DFT results

## Lu₃Si₅/Si(111) metal-semiconductor junction, with segregated Ga
r2SCAN with HSE06 band edges results
remark: this method failed its lab check
barrier height ΦBn: 0.65 eV
barrier height ΦBp: 0.47 eV